Calculated properties

With PET-MAD-S 1.6 (machine-learned potential), we obtain for Cu2Al3 [P-3m1] (-1% biaxial strain in the (0001) plane) a cell volume per atom of 14.4 Å³/atom. With PET-OMAD-S (machine-learned potential), we obtain for LiLa [#123] (remark: doubtful: the cell and its end members may not have kept one structure) a ΔH$_{mix}$ from the Fm-3m end members La and Li of 86.97 meV atom⁻¹.